We ran rev-vdW-DF2 on AsPbSe (space group Pnna) and found that its density of states within about 0.4 eV of the Fermi energy is 0.422 states/eV per atom.

When Fe₉GaSc₂ (space group P4/mmm) is calculated with r2SCAN meta-GGA, the density of states within about 0.4 eV of the Fermi energy is 0.628 states/eV per atom, the spin polarization around the Fermi energy is -73.78 % and the maximum local spin moment is 2.575 Bohr magnetons.

When ZrPtSb (space group Pnma) is calculated with r2SCAN meta-GGA (remark: doubtful: it relaxed to a cell whose proportions differ from the given one's by over 8%), the density of states within about 0.4 eV of the Fermi energy is 0.599 states/eV per atom, the Voigt–Reuss–Hill shear modulus is 30.29 GPa, the Young's modulus E in the Hill approximation is 84.92 GPa, the Poisson's ratio (Voigt–Reuss–Hill average) is 0.402, the speed of sound (longitudinal, polycrystalline) is 4.060 km s⁻¹ and the speed of sound (shear waves, polycrystal) is 1.643 km s⁻¹.

We ran r2SCAN+rVV10 on Ge₂Hf₂Pd₄Si₂Zr (space group Immm) (cell parameters taken from Hf₂ZrNi₄Ge₂Si₂) and found that its density of states within about 0.4 eV of the Fermi energy is 0.232 states/eV per atom.

We ran HSE06 hybrid DFT on La₄PtS₂Se (space group Imma) (ordered, space group Imma, 46% unlike pairs) and found that its density of states within about 0.4 eV of the Fermi energy is 0.515 states/eV per atom.

We ran GFN1-xTB (tight binding) on PbGe14Si (space group P3m1) (at 3 GPa) and found that its density of states within about 0.4 eV of the Fermi energy is 0.110 states/eV per atom.

We ran WC on Co₄NiSi₉W (space group R3m) (-3.6% [11̄00] uniaxial strain) and found that its density of states within about 0.4 eV of the Fermi energy is 0.340 states/eV per atom.

When In₂Pu (space group Cmmm) (biaxially strained by +2.25% in the (100) plane) is calculated with HSE06 hybrid DFT (remark: not the ground state), the density of states within about 0.4 eV of the Fermi energy is 0.424 states/eV per atom.

When Ge10SiC (space group Cm) (at 1 GPa) is calculated with HSE06 hybrid DFT, the density of states within about 0.4 eV of the Fermi energy is 0.052 states/eV per atom.

We ran DFT-LDA on GePt₂Sn (space group Fdd2) and found that its density of states within about 0.4 eV of the Fermi energy is 0.418 states/eV per atom.

We ran LAK on MoO₂ (molybdenum dioxide) (space group Pbcn) and found that its density of states within about 0.4 eV of the Fermi energy is 0.313 states/eV per atom.

When Ge₈Pd₃Pt₃ (space group Pm) (ordered, space group Pm, 75% unlike pairs) is calculated with TM, the density of states within about 0.4 eV of the Fermi energy is 0.358 states/eV per atom.

We ran PBEsol+SOC on AsLaSb (space group P4/nmm) and found that its density of states within about 0.4 eV of the Fermi energy is 0.681 states/eV per atom.

We ran r2SCAN meta-GGA on CP₂S₃Y₆ (space group C2/m) (+3% [100]/[010] shear strain) and found that its density of states within about 0.4 eV of the Fermi energy is 0.250 states/eV per atom, its strain energy Es is 3.324 meV atom⁻¹ and its shear stress σs is 1.678 GPa.

We ran GGA-PBEsol on MgMoN₂ (space group P6̄m2) and found that its density of states within about 0.4 eV of the Fermi energy is 0.375 states/eV per atom and its energy relative to the P63/mmc ordering is 456.9 meV atom⁻¹.

We ran GFN1-xTB (tight binding) on S₇SeTaW₃ (space group P3m1) and found that its density of states within about 0.4 eV of the Fermi energy is 0.330 states/eV per atom.

We ran r2SCAN meta-GGA on CdPtSi (space group Pnma) and found that its density of states within about 0.4 eV of the Fermi energy is 0.301 states/eV per atom.

When C₄MoSi₂Zr (space group P3m1) (ordered, space group P3m1, 30% unlike pairs) is calculated with mBEEF (remark: doubtful: the average over energy may be far from the value at the Fermi level itself, and can even change the other way), the density of states within about 0.4 eV of the Fermi energy is 0.317 states/eV per atom.

We ran HSE06 hybrid DFT on In₄NP₂Sb (space group P3m1) (ordered, space group P3m1, 20% unlike pairs) and found that its density of states within about 0.4 eV of the Fermi energy is 0.092 states/eV per atom.

When Ba₂Ir₃O₈ (space group C2/m) (biaxially strained by -1.2% in the (001) plane) is calculated with GGA-PBEsol (remark: doubtful: the average over energy may be far from the value at the Fermi level itself, and can even change the other way), the density of states within about 0.4 eV of the Fermi energy is 0.472 states/eV per atom.

When Co₆HfSi₆TaTi (space group Fmm2) (P = 15 GPa) is calculated with GGA-PBEsol, the density of states within about 0.4 eV of the Fermi energy is 0.496 states/eV per atom.

We ran TASK on Ag₃Al₄IrTa₄ (space group Amm2) (P = 10 GPa) and found that its density of states within about 0.4 eV of the Fermi energy is 0.447 states/eV per atom.

We ran r2SCAN meta-GGA on Cu₃In₄Ni₅ (space group P3m1) (P = 8 GPa) and found that its density of states within about 0.4 eV of the Fermi energy is 0.500 states/eV per atom.

We ran MS-PBEl on B₄CrTi (space group P6/mmm) and found that its density of states within about 0.4 eV of the Fermi energy is 0.407 states/eV per atom.

We ran N12-SX on TiSnPt10P2 (space group I4/mmm) and found that its density of states within about 0.4 eV of the Fermi energy is 0.347 states/eV per atom.

We ran r2SCAN meta-GGA on AgLi₃Ni₄Sc₈ (space group I4/mmm) and found that its density of states within about 0.4 eV of the Fermi energy is 0.747 states/eV per atom.

We ran TPSS on CuO₃V (space group Im3̄) and found that its density of states within about 0.4 eV of the Fermi energy is 0.663 states/eV per atom.

We ran r2SCAN+D3(BJ) on Nb₂PtS₁₀Sn₂ (space group P3̄m1) and found that its density of states within about 0.4 eV of the Fermi energy is 0.259 states/eV per atom.

We ran AM05 on AuGaZr (space group P6̄m2) (remark: doubtful: it relaxed to a cell whose proportions differ from the given one's by over 8%) and found that its density of states within about 0.4 eV of the Fermi energy is 0.520 states/eV per atom.

We ran HSE06 hybrid DFT on C₃CuS₆Ta₆ (space group C2/m) and found that its density of states within about 0.4 eV of the Fermi energy is 0.186 states/eV per atom.

When C₃Mn₅ (space group I4/mcm) is calculated with GGA-PBEsol, the density of states within about 0.4 eV of the Fermi energy is 0.953 states/eV per atom, the Voigt–Reuss–Hill shear modulus is 158.2 GPa, the Young's modulus E in the Hill approximation is 416.5 GPa, the elastic modulus C11 is 723.1 GPa, the elastic modulus C12 is 238.2 GPa and the elastic modulus C13 is 241.2 GPa.

When Hf₃O₈W (space group P4̄m2) is calculated with DFT-LDA, the density of states within about 0.4 eV of the Fermi energy is 0.319 states/eV per atom.